Simulation summary

According to r2SCAN, a Ga atom (bonded to 4 O; 3.37 Å from the defect) at interstitial H (charge +1; as a hydroxyl; nearest metals Ga at 2.4 Å, Zn at 2.5 Å, In at 2.7 Å, Ga at 2.8 Å and In at 3.1 Å) in amorphous InGaZnO₄ (remark: not checked against measurements; a learned potential made the glass; without the cell's charged background, about 0.2 eV higher per unit of positive charge; with the core hole its sign may differ) has a ΔEB(Ga 1s, initial state) with respect to the pristine-film Ga average of 0.43 eV and a ΔEB(Ga 1s, initial state) with respect to the same site in the defect-free cell of -0.03 eV.